formula  space group  system  functional  remark  result
Fe2Co5Ni  P4/mmm  -  MS2  -  magnetization M 1.8 μB per atom
BC2N  P222_1, #17  uniaxial strain ∥ [001]: +1%  DFT (PBEsol)  -  volume per atom 6 A^3/atom
ordered Sn0.25Si0.75C  P-43m, #215  uniaxial strain ∥ [111]: +0.5%  PET-MAD-S 1.6 (machine-learned potential)  -  lowest zone-center optical phonon frequency (negative if imaginary) 232.0 cm^-1
B8NbTaTi2  Pmmm, #47  (100) biaxial strain, ε = +3%  DFT (PBE)  -  electronic density of states near the Fermi level (within about 0.4 eV) 0.272 states/eV per atom
CdFeO2  P4/mmm, #123  -  MACE-MPA-0 (machine-learned potential)  -  volume per atom 13 A^3/atom
Ba3AlNbO7  I4mm  -  SevenNet-l3i5 (machine-learned potential)  -  ΔHf -2.8 eV per atom
Al2GaN3  P6_3mc, #186  shear strain of +1.8% between the [1-100] and [0001] directions  DFT (PBE)  -  hole effective mass mh* harmonically averaged over directions 0.801 m_e; strain energy 1.127 meV/atom; shear component of the stress tensor 1.816 GPa
Cr3Ru3P2  Pm  on the lattice of Mo3Ru3P2  DFT (PBE)  doubtful  magnetization M 0.0 μB per atom
Ga2STe2  -  two-dimensional crystal, fixed In2Te2S cell  DFT (PBE)  doubtful  electronic density of states near the Fermi level (within about 0.2 eV) 0.487 states/eV per atom
rhombohedral CdO3Ti  -  -  LAK  -  electron band mass 2.05 m_e
I6Na3Sc  Fm-3m, #225  P = 6 GPa  PET-MAD-S 1.6 (machine-learned potential)  -  volume per atom 33 A^3/atom
Na2O3Ti  C2/c, #15  uniaxial strain ∥ [001]: -0.5%  DFT (PBEsol)  doubtful  hole effective mass mh* harmonically averaged over directions 1.437 m_e